First-principles data

* intermetallic Zr5RhCu4 [P4/mmm]: r²SCAN log moment slope with log volume 0.76, hydrostatic bulk modulus 133 GPa
* MgGa2VO6 [P1]: r²SCAN+U magnetisation 0.12 T